Calculated properties

Task: estimate the GGA-PBEsol result for strontium titanium ruthenium oxide (Sr2TiRuO6) (Fm-3m) (remark: doubtful: two programs disagree under PBEsol).
Answer: near-Fermi-level density of states (DOS, window half-width ≈ 0.4 eV) 0.312 states/eV per atom

Q: What does r²SCAN give for the (11-20) surface of HgZn2S3 (R3m) (5.8 Å film)?
A: The surface energy σ is 0.4 J/m^2.

Task: estimate the r²SCAN result for a neutral O-site vacancy (VO) (3-fold site) in BaFeS2O8 (P-3) (calculated in a cell of 36 atoms).
Answer: average outward movement of the atoms coordinating the defect site -0.256 Å and greatest distance moved by any host atom 0.454 Å

Task: estimate the r²SCAN result for the Co-Cu-In compound CoCuIn2 (P4/mmm).
Answer: a-axis lattice constant 3.205 Å and c 6.170 Å

Task: estimate the GGA-PBEsol result for a neutral Rh-on-Al antisite (next to 5 Al) in BaRhAl6 (P4/mmm) (32-atom cell).
Answer: near-Fermi-level density of states (DOS, window half-width ≈ 0.4 eV) 0.452 states/eV per atom

Task: estimate the PET-OMat-S (machine-learned potential) result for the Mg-Sc-Zn compound MgSc5Zn4 (P4/mmm).
Answer: B0 65 GPa

Task: estimate the PET-OMAD-S (machine-learned potential) result for BaGeP2 (I-42d).
Answer: elastic modulus C44 15.56 GPa, Poisson's ratio (Voigt–Reuss–Hill average) 0.311, longitudinal sound speed in the polycrystalline material 4.065 km s⁻¹, transverse sound velocity vt of the polycrystalline aggregate 2.129 km s⁻¹ and θD from elastic constants 241.9 K

Task: estimate the HSE result for the Y-Ag-Al-Ga compound Y6Ag4AlGa (I4/mmm).
Answer: near-Fermi-level density of states (DOS, window half-width ≈ 0.4 eV) 0.495 states/eV per atom

Q: What does r²SCAN give for Ga incorporated on the Au sublattice (GaAu) in Ba-Ca-Au compound BaCa2Au2 (I4/mmm) (sublattice concentration 1/10)?
A: The ΔE_sub is 0.9 eV.

Task: estimate the GGA-PBEsol result for indium tantalum niobium oxide (In2TaNbO8) (P2).
Answer: V/N 12 Å^3/atom

Q: What does MACE-MPA-0 (machine-learned potential) give for Na2Sc2Ti3SnO12 (R3)?
A: The elastic modulus C44 is 51.51 GPa, the largest normal-mode wavenumber at the simulation cell's Brillouin-zone center is 768.8 cm⁻¹, the ΔE_mix vs. R3 NaScTi2O6 and R3 NaScSn2O6 is 15.87 meV per atom, the Poisson's ratio (Voigt–Reuss–Hill average) is 0.290, the longitudinal sound speed in the polycrystalline material is 6.971 km s⁻¹ and the transverse sound velocity vt of the polycrystalline aggregate is 3.791 km s⁻¹.

Q: What does HSE12s give for the (100) surface plane of Mn-Au-Zn compound MnAuZn2 (I-4m2) (d_slab = 4.0 Å) (remark: doubtful)?
A: The spin polarisation in the vicinity of the Fermi level is 4.12 %.

Task: estimate the TASK result for Ge7C (Pmm2).
Answer: near-Fermi-level density of states (DOS, window half-width ≈ 0.4 eV) 0.044 states/eV per atom

Q: What does MS1 give for the Mo-Cr-Mn compound Mo2CrMn3 (R-3m)?
A: The near-Fermi-level density of states (DOS, window half-width ≈ 0.4 eV) is 1.157 states/eV per atom.

Task: estimate the DD-RSH-CAM result for N substituting for O (site 2 of 8) in SiO2 (C2/m) (1 in 24).
Answer: calculated gap between the highest occupied and lowest unoccupied levels 7.666 eV, total spin moment per cell 1 Bohr magnetons and maximum local spin moment 0.641 Bohr magnetons

Q: What does HSE give for copper germanium selenide (Cmc21)?
A: The calculated bandgap is 0.9 eV.
Experimentally, Cu2GeSe3 (tetragonal) has a band gap of 0.79 eV (77 K, photoconductivity).

Task: estimate the GGA-PBEsol result for the (100) surface plane of radium strontium fluoride (RaSr2F6) (I4/mmm) (d_slab = 6.3 Å).
Answer: calculated smallest valence-to-conduction band gap at the same k-point 5.189 eV

Task: estimate the r²SCAN result for the (010) surface of Cd4HgS4Te (Imm2) (8.5 Å film).
Answer: E_vac − E_VBM 5.5 eV

Task: estimate the HSE result for the Rh-Co compound Rh4Co5 (I4/mmm).
Answer: net spin moment 1.6 μ_B/atom

Task: estimate the r²SCAN result for a free-standing 2D crystal of InSbS (Cm) (layer count 1).
Answer: calculated bandgap 1.5 eV

Task: estimate the MACE-MPA-0+D3(BJ) (machine-learned potential) result for Si incorporated on the N sublattice (SiN) (site 8 of 8) in yttrium scandium nitride (YScN2) (R3m) (sublattice concentration 1/24).
Answer: ΔE_sub 5.1 eV

Task: estimate the HSE result for the (001) surface plane of strontium rhodium arsenide (SrRhAs) (P213) (d_slab = 9.7 Å).
Answer: calculated bandgap 0.0 eV

Task: estimate the HSEsol result for the (10-10) surface of Ca2MgAg3 (P-3m1) (8.7 Å film) (remark: doubtful).
Answer: near-Fermi-level density of states (DOS, window half-width ≈ 0.2 eV) 0.489 states/eV per atom

Task: estimate the GGA-PBEsol result for Ca incorporated on the Mg sublattice (CaMg) in Mg-Ir-Ni-Ga compound MgIrNiGa (F-43m) (with 25% calcium).
Answer: near-Fermi-level density of states (DOS, window half-width ≈ 0.4 eV) 0.408 states/eV per atom

Q: What does GGA-PBEsol give for Cs2ThI2Br4 (I4/mmm)?
A: The V/N is 41 Å^3/atom.

Task: estimate the r²SCAN result for a neutral Hf-site vacancy (VHf) in Hf2TiCN2 (P-3m1) (24-atom host supercell, chemical potentials taken from the elemental phases).
Answer: defect formation enthalpy ΔHf 5.3 eV

Task: estimate the HSE06+D3(BJ) result for S incorporated on the Te sublattice (STe) (site 2 of 2) in InGa2TeSe2 (P3m1) (sublattice concentration 1/8).
Answer: calculated maximum gap around the Fermi energy 1.028 eV and calculated gap between the highest occupied and lowest unoccupied levels 1.028 eV

Task: estimate the r2SCAN+rVV10 result for Ge2SbTe2Se (Pm).
Answer: average bond length from Se to its 2 closest atoms 2.527 Å and average bond length from Te to its 2 closest atoms 2.755 Å

Q: What does LDA give for the (10-10) surface plane of Hf2NiAsP (P63/mmc) (d_slab = 6.5 Å)?
A: The near-Fermi-level density of states (DOS, window half-width ≈ 0.2 eV) is 0.338 states/eV per atom.

Q: What does HSE give for F incorporated on the N sublattice (FN) (next to 3 Hf and 3 Zr) in hafnium zirconium nitride (Hf3Zr5N8) (R-3m) (sublattice concentration 1/16)?
A: The near-Fermi-level density of states (DOS, window half-width ≈ 0.4 eV) is 0.272 states/eV per atom.

Q: What does r2SCAN+rVV10 give for the (001) surface plane of lead cadmium sulfide (Pb4CdS5) (I4/m) (d_slab = 8.8 Å)?
A: The calculated bandgap is 1.5 eV.

Q: What does SOGGA give for the (100) surface plane of rubidium magnesium silver telluride (RbMgAgTe2) (I-4m2) (d_slab = 13.4 Å)?
A: The E_vac − E_CBM is 2.8 eV.